DFT-r2SCAN predicts that an O atom (bonded to 2 In, 1 Ga and 1 Zn at 1.88 to 2.21 Å) in low-density non-crystalline InGaZnO₄ (mass density 5.24 g/cm³) (sample 3, generated by quenching, no defect introduced) (remark: such values missed their lab check; a learned potential made the glass) has a ¹⁷O quadrupole coupling constant (C_Q) of 2.89 MHz and an electric field gradient asymmetry parameter of 0.32.